First-principles data

compound  space group  system  theory  remark  quadrupole coupling eQVzz/h of ¹⁰¹Ru [MHz]  field-gradient asymmetry η
monoclinic hafnium oxide  P21/c  Ru interstitial (Ru_i), charge -1, spin 1/2, about C1 symmetry, nucleus: Ru with 4 O at 2.04 to 2.28 Å and 5 Hf at 2.59 to 2.76 Å, part of the defect and with the most spin  hybrid DFT (HSE06)  not checked against measurements; this charge is never the stable one  207  0.70